{"formula": "Mg4As2Se", "sg": "P4/mmm", "xc": "MACE-MPA-0 (machine-learned potential)", "lowest optical phonon at the zone centre (negative if imaginary) [cm⁻¹]": 32.47}
{"formula": "Pb6S5Se", "sg": "P-6m2, hexagonal", "xc": "DFT (r2SCAN)", "formation energy [eV per atom]": -0.58}
{"formula": "ordered Ge0.5Si2.5N4", "sg": "Pm, monoclinic", "xc": "PW91", "remark": "doubtful: it includes the strain energy of another functional's geometry", "formation energy [eV per atom]": -0.95}
{"formula": "Au2Bi", "sg": "Fd-3m, cubic", "case": "P = 0.5 GPa", "measured": "Au2Bi (Fd-3m) at ambient pressure: band gap 0 eV (a metal, no gap)", "xc": "DFT (LDA)", "calculated band gap [eV]": 0.00}
{"formula": "BaSrTi2O6", "sg": "Fm-3m", "measured": "Ba0.5Sr0.5TiO3 (alloy, Pm-3m): optical gap 3.96 eV (film)", "xc": "PW91", "calculated band gap [eV]": 1.85}
{"formula": "zinc-blende AlP", "sg": "F-43m", "case": "+3.6% uniaxial strain along [110]", "xc": "PET-OMat-S+D3(BJ) (machine-learned potential)", "lowest optical phonon at the zone centre (negative if imaginary) [cm⁻¹]": 429.4}
{"formula": "In2CO", "sg": "P4/mmm, tetragonal", "xc": "DFT (PBE)", "density [g/cm³]": 7.772, "mean distance to the nearest neighbour [Å]": 2.324}
{"formula": "Ta2ReRu", "sg": "Fm-3m", "xc": "PET-OMat-S (machine-learned potential)", "volume [Å³ per atom]": 16.2}
{"formula": "SnSSe", "case": "two-dimensional (2D) nanosheet, both in-plane lattice constants changed by +2.4%", "xc": "PBE+D3(BJ)", "energy relative to the unstrained cell [meV/atom]": 10.66, "mean in-plane stress, positive in tension [N/m]": 1.802}
{"formula": "Ba2SrTi3O9", "sg": "Cmmm, orthorhombic", "case": "P = 8 GPa", "xc": "PBE+U", "mean electron effective mass [electron masses]": 0.63}
{"formula": "ferruccite (sodium tetrafluoroborate)", "measured": "refractive index 1.301 (at 589 nm, least principal value)", "xc": "DFT (PBEsol)", "lowest optical phonon at the zone centre (negative if imaginary) [cm⁻¹]": 41.92, "mean electronic relative permittivity": 1.781, "long-wavelength refractive index (mean over directions)": 1.335}
{"formula": "GeSi5C6", "sg": "P31m, trigonal", "case": "(10-10) biaxial strain, ε∥ = +1%, ε⊥ = 0", "xc": "DFT (LDA)", "mean electron effective mass [electron masses]": 0.34}
{"formula": "Mg3Au", "sg": "P63/mmc, hexagonal", "case": "-1.6% biaxial strain parallel to (0001)", "xc": "optB88-vdW", "density of states within about 0.2 eV of the Fermi level [states/eV per atom]": 0.258, "energy relative to the unstrained cell [meV/atom]": 5.416, "mean in-plane stress, positive in tension [GPa]": -2.507}
{"formula": "MoCrSi2", "sg": "P21, monoclinic", "xc": "DFT (r2SCAN)", "shortest distance from Cr to its first shell of neighbours [Å]": 2.319, "longest distance from Cr to its first shell of neighbours [Å]": 2.935}
{"formula": "LiBiS2", "sg": "P4/mmm, tetragonal", "case": "+1.5% biaxial strain parallel to (001)", "xc": "DFT (PBEsol)", "volume [Å³ per atom]": 21.7}
{"formula": "Fe3PtNi4", "sg": "R-3m, rhombohedral", "case": "+1.5% biaxial strain parallel to (0001)", "xc": "DFT (PBEsol)", "density of states within about 0.2 eV of the Fermi level [states/eV per atom]": 1.008, "spin polarisation near the Fermi level [%]": -68.68, "largest spin moment on one atom [μB]": 2.675, "energy relative to the unstrained cell [meV/atom]": 6.365, "mean in-plane stress, positive in tension [GPa]": 6.259}
{"formula": "TaAs2 (tantalum diarsenide)", "sg": "I4/mmm, tetragonal", "xc": "DFT (PBE)", "resistivity times mean free path, ρλ (in the basal plane) [10⁻¹⁶ Ω m²]": 7.473, "resistivity times mean free path, ρλ (along c) [10⁻¹⁶ Ω m²]": 7.912}
{"formula": "TaWMo2", "sg": "P2/m", "case": "+1% biaxial strain in the (001) plane", "xc": "EAM (force field)", "energy relative to the unstrained cell [meV/atom]": 4.446, "mean in-plane stress, positive in tension [GPa]": 4.331}
{"formula": "Ba2ZrSi2O8", "sg": "P4bm, tetragonal", "case": "(001) biaxial strain, ε∥ = +3%, ε⊥ = 0", "xc": "DFT (PBE)", "mean electron effective mass [electron masses]": 0.49}
{"formula": "Pd2CoNiSn2Si2", "sg": "Pm", "xc": "MACE-MPA-0 (machine-learned potential)", "bulk modulus [GPa]": 104}
{"formula": "ordered CsPbCl1.5I0.5Br", "sg": "Pmm2, orthorhombic", "case": "-1% biaxial strain parallel to (001)", "xc": "PBEsol0", "calculated band gap [eV]": 3.01}
{"formula": "MnFe3B4", "sg": "Pm, monoclinic", "xc": "DFT (r2SCAN)", "density of states within about 0.2 eV of the Fermi level [states/eV per atom]": 0.541, "spin polarisation near the Fermi level [%]": -24.38, "largest spin moment on one atom [μB]": 2.271}
{"formula": "Hf3ZrSe4Te4", "case": "sheet, -1.5% biaxial strain in its plane", "xc": "DFT (PBEsol)", "work function [eV]": 4.89}
{"formula": "rutile germanium dioxide", "case": "+2.25% biaxial strain parallel to (110)", "xc": "DFT (PBE)", "strain normal to the (110) plane [%]": -0.645}